Computed values

AgCa₂GaTe₄ (I-42m, no. 121) / r²SCAN / E_form -0.93 eV/atom
Ba₂CuAgGe₆ (Amm2, no. 38) / LDA / DOS within ~0.4 eV of E_F 0.251 states/eV per atom
Hf₃Se₂ (I4/mmm, no. 139) / rVV10 / compression modulus 63 GPa
LaInSeS (Pm, no. 6), on the lattice of LaAlSeS / r²SCAN (remark: without LO-TO splitting) / highest-frequency Γ mode without LO–TO splitting 229 cm⁻¹